Computed values

orthorhombic Sb2Se3 (Pnma), on the r2SCAN+rVV10 structure by r2SCAN0 → calculated smallest valence-to-conduction band separation at the same k-point 2.13 eV [measured: smallest direct gap 1.22 eV]